* Ge-Ge bond cleavage in GeH₂(GeH₃)-GeH₃ (a cluster model of germanium) by OH⁻ in aqueous solution, with 3 extra water molecules treated explicitly, 1 mol L⁻¹ etchant, direct pathway involving no adduct: PBE0-D3(BJ)/SMD//B3LYP-D4 (remark: this method missed its lab check) Gibbs free energy of association of the separated reactants into the reactant complex at 25 °C 32.7 kJ/mol, Gibbs free energy of the intermediate (bond cleaved, new group on the central atom) relative to the separated reactants at 25 °C 90.0 kJ/mol, G_rel of the 2nd TS (H transfer, 25 °C, reference: reactants at infinite separation) 107.4 kJ/mol, relative free energy of the product complex (PC) at 25 °C, with the sum of the isolated reactants set to zero 46.4 kJ/mol
* the aqueous cleavage of the Si-N bond of Si(NHSiH3)(OH)2-NHSiH3 (a cluster model of silicon nitride) by water (helped by H3PO4), 3 further explicit waters, etchant at 1 mol/L, associative path: ωB97M-V/SMD//B3LYP-D4 (remark: this method missed its lab check) Gibbs free energy of association of the separated reactants into the reactant complex at 25 °C 24.2 kJ/mol, Gibbs free energy of the first transition state (Si-O bond formation) relative to the separated reactants at 25 °C 50.8 kJ/mol, free-energy difference at 25 °C (first intermediate, an adduct, minus separated reactants) 35.8 kJ/mol, ΔG(IM2) relative to isolated reactants (adduct, T = 25 °C) 28.9 kJ/mol, ΔG‡ for H transfer via TS3 measured from the separated reactants at 25 °C 36.8 kJ/mol, Gibbs energy of the third reaction intermediate (adduct) minus the summed Gibbs energies of the individual reactants at 25 °C 6.3 kJ/mol
* aqueous cleavage of the Si-O bond of Si(CH3)(OH)2-OSiH3 (a cluster model of a low-k organosilicate) by HF with acetic acid, 3 more waters included explicitly, 1 mol dm⁻³ etchant with its components already associated, proceeds associatively: ωB97M-V/C-PCM//B3LYP-D4 (remark: this method missed its lab check) Gibbs free energy of association of the separated reactants into the reactant complex at 25 °C 21.4 kJ/mol, Gibbs free energy of the first transition state (Si-F bond formation) relative to the separated reactants at 25 °C 67.1 kJ/mol, free-energy difference at 25 °C (first intermediate, an adduct, minus separated reactants) 57.4 kJ/mol, ΔG(IM2) relative to isolated reactants (adduct, T = 25 °C) 28.3 kJ/mol, ΔG‡(TS3) relative to separated reactants (Si–O scission + 2 H transfers, 25 °C) 53.6 kJ/mol, relative free energy of the product complex (PC) at 25 °C, with the sum of the isolated reactants set to zero 11.4 kJ/mol
* hydrolytic cleavage of the tantalum–oxygen bond of the Ta₂O₅ model compound TaO(OH)₂-OTaO(OH)₂ facilitated by aqueous NH₃, 3 extra explicit H2O, [etchant] = 1 M, hydrolysis pathway: PBE0-D3(BJ)/SMD//B3LYP-D4 (remark: this method missed its lab check; includes the metal's uptake of water; the metal may hold too few waters; forms with a further bridge, which can be much lower, were left out) Gibbs free energy of association of the separated reactants into the reactant complex at 25 °C -77.2 kJ/mol, relative free energy of the product complex (PC) at 25 °C, with the sum of the isolated reactants set to zero -22.8 kJ/mol
* aqueous-phase reaction of F⁻ with GeH₂(SiH₃)-H (SiGe cluster model) that breaks the Ge-H bond, with 3 extra water molecules treated explicitly, 1 mol L⁻¹ etchant, direct pathway involving no adduct: ωB97M-V/SMD//B3LYP-D4 (remark: this method missed its lab check) Gibbs free energy of association of the separated reactants into the reactant complex at 25 °C 34.0 kJ/mol, free energy change at 25 °C from the separate reactants to the transition state for Ge-F bond making, Ge-H bond breaking and H transfer 178.4 kJ/mol, relative free energy of the product complex (PC) at 25 °C, with the sum of the isolated reactants set to zero 49.9 kJ/mol
* Ge-H bond cleavage in Ge(SiH₃)(OH)₂-H (SiGe cluster model) by aqueous OH⁻, associative attack at 1 molar etchant, with 3 more water molecules included explicitly: DLPNO-CCSD(T)/CBS//B3LYP-D4 plus ωB97M-V/SMD solvation (remark: this method missed its lab check) Gibbs free energy of association of the separated reactants into the reactant complex at 25 °C 13.6 kJ/mol, G_rel of the Ge–O bond-forming, H-transfer transition state TS1 (25 °C, zero at separated reactants) 35.8 kJ/mol, free-energy difference at 25 °C (first intermediate, an adduct, minus separated reactants) 31.5 kJ/mol, Gibbs free energy of TS2 (Ge–H bond cleavage) relative to the separated reactants at 25 °C 98.3 kJ/mol, relative free energy of the bond-cleaved second intermediate bearing a new group on its center (25 °C, sum of isolated reactants set to zero) 89.4 kJ/mol, ΔG‡ for H transfer via TS3 measured from the separated reactants at 25 °C 96.3 kJ/mol
* H₂SO₄-facilitated splitting of the Si–N linkage of Si(OH)₃-N(SiH₃)₂ (a molecular model of silicon nitride) by water in aqueous media, 3 more waters included explicitly, 1 mol dm⁻³ etchant with its components already associated, proceeds associatively: PBE0-D3(BJ)/SMD//B3LYP-D4 (remark: this method missed its lab check) Gibbs free energy of association of the separated reactants into the reactant complex at 25 °C 9.2 kJ/mol, Gibbs free energy of the first transition state (Si-O bond formation) relative to the separated reactants at 25 °C 55.4 kJ/mol, free-energy difference at 25 °C (first intermediate, an adduct, minus separated reactants) 41.8 kJ/mol, G_rel of the 2nd TS (H transfer, 25 °C, reference: reactants at infinite separation) 46.9 kJ/mol, ΔG(IM2) relative to isolated reactants (adduct, T = 25 °C) 49.0 kJ/mol, Gibbs free energy of TS3 (Si-N bond cleavage) relative to the separated reactants at 25 °C 51.0 kJ/mol
* Si-O bond breaking by F⁻ in the water-solvated Si(CH₃)₂(OH)-OH cluster model of a low-dielectric-constant organosilicate, associative attack at 1 molar etchant, with 3 more water molecules included explicitly: LC-ωPBE-D3(BJ)/SMD//B3LYP-D4 (remark: this method missed its lab check) Gibbs free energy of association of the separated reactants into the reactant complex at 25 °C 28.5 kJ/mol, Gibbs free energy of the first transition state (Si-F bond formation) relative to the separated reactants at 25 °C 87.9 kJ/mol, ΔG of the adduct intermediate with respect to the separate reactants at 25 °C 71.1 kJ/mol, Gibbs free energy of TS2 (Si–O bond cleavage) relative to the separated reactants at 25 °C 105.9 kJ/mol, relative free energy of the product complex (PC) at 25 °C, with the sum of the isolated reactants set to zero 39.9 kJ/mol
* rupture of the Si–N linkage of the Si(NH₂)₂-NH moiety in a ring-shaped silicon nitride model cluster, Si(NH₂)₂NH(SiH₂NH), by the HF₂⁻ ion in water, associative attack at 1 molar etchant, with 3 more water molecules included explicitly: ωB97M-V/C-PCM//B3LYP-D4 (remark: this method missed its lab check) Gibbs free energy of association of the separated reactants into the reactant complex at 25 °C 45.6 kJ/mol, Gibbs free energy of the first transition state (Si-F bond formation) relative to the separated reactants at 25 °C 53.3 kJ/mol, free-energy difference at 25 °C (first intermediate, an adduct, minus separated reactants) -18.6 kJ/mol, ΔG(IM2) relative to isolated reactants (adduct, T = 25 °C) -38.6 kJ/mol, relative free energy of the product complex (PC) at 25 °C, with the sum of the isolated reactants set to zero -101.2 kJ/mol
* the aqueous cleavage of the Si-O bond of Si(OSiH3)3-OH (a cluster model of SiO2) by water, 3 further explicit waters, in pure water, associative path: r2SCAN-D4/SMD//B3LYP-D4 (remark: this method missed its lab check) Gibbs free energy of association of the separated reactants into the reactant complex at 25 °C 10.6 kJ/mol, free-energy difference at 25 °C (first intermediate, an adduct, minus separated reactants) 50.9 kJ/mol, ΔG(IM2) relative to isolated reactants (adduct, T = 25 °C) 68.4 kJ/mol, Gibbs energy of the third reaction intermediate (adduct) minus the summed Gibbs energies of the individual reactants at 25 °C 51.9 kJ/mol, relative free energy of the product complex (PC) at 25 °C, with the sum of the isolated reactants set to zero 12.5 kJ/mol
* Si–N scission of a water-solvated silicon nitride cluster (SiH(OH)₂-NHSiH₃) by HF in combination with the H₃O⁺ cation, 3 more waters included explicitly, 1 mol dm⁻³ etchant with its components already associated, proceeds associatively: ωB97M-V/SMD//B3LYP-D4 (remark: this method missed its lab check) Gibbs free energy of association of the separated reactants into the reactant complex at 25 °C 20.5 kJ/mol, G_rel of the Si–F bond-forming, H-transfer transition state TS1 (25 °C, zero at separated reactants) 24.5 kJ/mol, ΔG of the adduct intermediate with respect to the separate reactants at 25 °C -29.1 kJ/mol, Gibbs free energy of TS2 (Si–N bond cleavage) relative to the separated reactants at 25 °C -21.2 kJ/mol, relative free energy of the product complex (PC) at 25 °C, with the sum of the isolated reactants set to zero -67.0 kJ/mol
* reaction in which peracetic acid oxidizes the Ge–Si bond of the SiGe model cluster GeH(SiH₃)₂–SiH₃ in water, microsolvated by 3 additional waters, 1 mol/L etchant, concerted oxidation: LC-ωPBE-D3(BJ)/SMD//B3LYP-D4 (remark: this method missed its lab check) Gibbs free energy of association of the separated reactants into the reactant complex at 25 °C 18.6 kJ/mol, Gibbs energy of the transition state relative to the separated reactants (Ge-O forms, Si-O forms, Ge-Si breaks, O-O breaks and H transfer, 25 °C) 130.3 kJ/mol, relative free energy of the product complex (PC) at 25 °C, with the sum of the isolated reactants set to zero -389.0 kJ/mol
* Si-Si bond oxidation by peracetic acid in water (Si cluster model SiH₂(OH)-SiH(SiH₃)₂), 3 additional explicit water molecules, 1 M etchant, stepwise oxidation: ωB97M-V/C-PCM//B3LYP-D4 (remark: this method missed its lab check) Gibbs free energy of association of the separated reactants into the reactant complex at 25 °C 31.0 kJ/mol, free-energy difference at 25 °C (first intermediate, an adduct, minus separated reactants) 78.1 kJ/mol, ΔG(IM2) relative to isolated reactants (adduct, T = 25 °C) 40.7 kJ/mol, Gibbs energy of the third transition state relative to the separated reactants (Si-O forms, Si-Si breaks, O-O breaks and 2 H transfers, 25 °C) 89.3 kJ/mol, relative free energy of the product complex (PC) at 25 °C, with the sum of the isolated reactants set to zero -493.5 kJ/mol
* oxidative attack of H₂O₂ on the Ge–Te bond of the GeH₂(OH)–TeGeH₃ cluster model of GeTe in water, 3 additional explicit water molecules, 1 M etchant, stepwise oxidation: ωB97M-V/SMD//B3LYP-D4 (remark: this method missed its lab check) Gibbs free energy of association of the separated reactants into the reactant complex at 25 °C 22.7 kJ/mol, Gibbs energy of the first intermediate relative to the separated reactants (with the bond whole after the oxidant has split, 25 °C) -103.8 kJ/mol, Gibbs energy of the second intermediate relative to the separated reactants (with the bond whole after the oxidant has split, 25 °C) -136.7 kJ/mol, Gibbs free energy of the third transition state (Te–O bond formation with 2 H transfers) relative to the separated reactants at 25 °C -115.8 kJ/mol, Gibbs energy of the third intermediate relative to the separated reactants (with the bond whole after the oxidant has split, 25 °C) -129.1 kJ/mol, G_rel of the 4th TS (2 hydrogen transfers, 25 °C, zero at separated reactants) -121.0 kJ/mol
* aqueous cleavage of the Si-O bond of Si(OH)2-O in the ring Si(OH)2O(Si(OH)2O)3 (a cluster model of SiO2) by acid hydrolysis with H3O⁺, associative attack at 1 molar etchant, with 3 more water molecules included explicitly: ωB97M-V/C-PCM//B3LYP-D4 (remark: this method missed its lab check; probably too high, as the hydronium must stay beside the bond) Gibbs free energy of association of the separated reactants into the reactant complex at 25 °C 16.2 kJ/mol, free-energy difference at 25 °C (first intermediate, an adduct, minus separated reactants) 78.1 kJ/mol, ΔG(IM2) relative to isolated reactants (adduct, T = 25 °C) 75.7 kJ/mol, free energy of the third transition state (Si-O bond breaking with hydrogen transfer) with respect to the isolated reactants at 25 °C 81.9 kJ/mol, relative free energy of the product complex (PC) at 25 °C, with the sum of the isolated reactants set to zero 41.5 kJ/mol
* aqueous cleavage of the Si-Si bond of SiH2(OH)-SiH2BH3⁻ (a cluster model of boron-doped silicon) by F⁻, associative attack at 1 molar etchant, with 3 more water molecules included explicitly: ωB97M-V/SMD//B3LYP-D4 (remark: this method missed its lab check; continuum solvation is poor at so high a charge) Gibbs free energy of association of the separated reactants into the reactant complex at 25 °C 30.5 kJ/mol, Gibbs free energy of the first transition state (Si-F bond formation) relative to the separated reactants at 25 °C 69.7 kJ/mol, ΔG of the adduct intermediate with respect to the separate reactants at 25 °C 53.5 kJ/mol, ΔG(25 °C) for separated reactants → TS2 (2 H transfers accompanying Si–Si cleavage) 126.2 kJ/mol, relative free energy of the product complex (PC) at 25 °C, with the sum of the isolated reactants set to zero -66.7 kJ/mol
* breaking of the silicon-silicon bond in SiH(SiH₃)(OH)-SiH₃ (a molecular model of silicon) by H₃PO₄ under aqueous conditions, with 3 extra water molecules treated explicitly, 1 mol L⁻¹ etchant, direct pathway involving no adduct: ωB97M-V/SMD//B3LYP-D4 (remark: this method missed its lab check) Gibbs free energy of association of the separated reactants into the reactant complex at 25 °C 26.8 kJ/mol, ΔG_TS vs. isolated reactants (Si–O formation + Si–Si scission + 2 H transfers, T = 25 °C) 107.6 kJ/mol, relative free energy of the product complex (PC) at 25 °C, with the sum of the isolated reactants set to zero -74.2 kJ/mol
* H₃PO₄-induced Si-F cleavage in Si(SiH₃)₃-F (halogen-etched Si cluster model, aqueous), associative attack at 1 molar etchant, with 3 more water molecules included explicitly: LC-ωPBE-D3(BJ)/SMD//B3LYP-D4 (remark: this method missed its lab check) Gibbs free energy of association of the separated reactants into the reactant complex at 25 °C 20.8 kJ/mol, ΔG of the adduct intermediate with respect to the separate reactants at 25 °C 44.2 kJ/mol, ΔG(TS2, Si–F cleavage + H transfer) vs. separated reactants at 25 °C 57.4 kJ/mol, relative free energy of the product complex (PC) at 25 °C, with the sum of the isolated reactants set to zero 14.1 kJ/mol
* aqueous Si-O scission with F⁻ as the etching species (Si(OH)₃-OSiF₃ cluster for SiO₂), associative attack at 1 molar etchant, with 3 more water molecules included explicitly: ωB97M-V/C-PCM//B3LYP-D4 (remark: this method missed its lab check) Gibbs free energy of association of the separated reactants into the reactant complex at 25 °C -1.1 kJ/mol, Gibbs free energy of the first transition state (Si-F bond formation) relative to the separated reactants at 25 °C 20.0 kJ/mol, ΔG of the adduct intermediate with respect to the separate reactants at 25 °C -8.7 kJ/mol, Gibbs free energy of TS2 (Si–O bond cleavage) relative to the separated reactants at 25 °C 17.0 kJ/mol, relative free energy of the product complex (PC) at 25 °C, with the sum of the isolated reactants set to zero -17.5 kJ/mol
* wet chemical oxidation of the Si-Ge bond in SiGe (cluster model Si(GeH₃)₃-GeH₃) by HO₂⁻ in water, 3 additional explicit water molecules, 1 M etchant, stepwise oxidation: r2SCAN-D4/SMD//B3LYP-D4 (remark: this method missed its lab check) Gibbs free energy of association of the separated reactants into the reactant complex at 25 °C 18.5 kJ/mol, Gibbs free energy of the first transition state (Si-O bond formation) relative to the separated reactants at 25 °C 41.7 kJ/mol, ΔG of the adduct intermediate with respect to the separate reactants at 25 °C 23.4 kJ/mol, relative free energy ΔG of transition state 2 (Ge–O formation with rupture of Si–Ge and O–O) at 25 °C with the separated reactants taken as zero 27.4 kJ/mol, relative free energy of the product complex (PC) at 25 °C, with the sum of the isolated reactants set to zero -392.6 kJ/mol
* oxidative attack of H₂O₂ on the Si–Ge bond of the SiH(SiH₃)₂–GeH₃ cluster model of SiGe in water, 3 additional explicit water molecules, 1 M etchant, stepwise oxidation: ωB97M-V/SMD//B3LYP-D4 (remark: this method missed its lab check) Gibbs free energy of association of the separated reactants into the reactant complex at 25 °C 32.2 kJ/mol, ΔG of the adduct intermediate with respect to the separate reactants at 25 °C 107.2 kJ/mol, Gibbs energy of the second transition state relative to the separated reactants (Ge-O forms, Si-Ge breaks, O-O breaks and 2 H transfers, 25 °C) 137.7 kJ/mol, relative free energy of the product complex (PC) at 25 °C, with the sum of the isolated reactants set to zero -381.1 kJ/mol
* the aqueous oxidation of the Si-H bond of Si(GeH3)(SiH3)(OH)-H (a cluster model of SiGe) by H2O2, 3 further explicit waters, etchant at 1 mol/L, multistep oxidation: PBE0-D3(BJ)/SMD//B3LYP-D4 (remark: this method missed its lab check) Gibbs free energy of association of the separated reactants into the reactant complex at 25 °C 17.8 kJ/mol, ΔG of the adduct intermediate with respect to the separate reactants at 25 °C 72.8 kJ/mol, ΔG(TS2) vs. separated reactants (O–H formation, Si–H and O–O scission, H transfer, 25 °C) 107.0 kJ/mol, relative free energy of the product complex (PC) at 25 °C, with the sum of the isolated reactants set to zero -418.1 kJ/mol
* aqueous cleavage of the Si-N bond of Si(SiH3)(NH2)2-NHSiH3 (a cluster model of silicon-rich nitride) by H3PO4, associative attack at 1 molar etchant, with 3 more water molecules included explicitly: LC-ωPBE-D3(BJ)/SMD//B3LYP-D4 (remark: this method missed its lab check) Gibbs free energy of association of the separated reactants into the reactant complex at 25 °C -8.8 kJ/mol, free-energy difference at 25 °C (first intermediate, an adduct, minus separated reactants) -67.2 kJ/mol, ΔG‡ of TS2 (2 H transfers) measured from the separated reactants at 25 °C -29.7 kJ/mol, ΔG(IM2) relative to isolated reactants (adduct, T = 25 °C) -41.1 kJ/mol, relative free energy of TS3 (3 H transfers, 25 °C, isolated reactants = 0) -5.8 kJ/mol, Gibbs energy of the third reaction intermediate (adduct) minus the summed Gibbs energies of the individual reactants at 25 °C -45.4 kJ/mol
* cleavage of the Si–Si bond in the Si cluster model Si(OH)₃-SiH₃ by aqueous HF₂⁻, 1 further explicit water, etchant at 1 mol/L, associative path: ωB97M-V/C-PCM//B3LYP-D4 (remark: this method missed its lab check; with so few waters the separated reactants lie too high, so the etchant seems too reactive) Gibbs free energy of association of the separated reactants into the reactant complex at 25 °C 5.0 kJ/mol, Gibbs free energy of the first transition state (Si-F bond formation) relative to the separated reactants at 25 °C 44.3 kJ/mol, ΔG of the adduct intermediate with respect to the separate reactants at 25 °C 22.0 kJ/mol, ΔG(25 °C) for separated reactants → TS2 (3 H transfers accompanying Si–Si cleavage) 43.7 kJ/mol, relative free energy of the product complex (PC) at 25 °C, with the sum of the isolated reactants set to zero -107.8 kJ/mol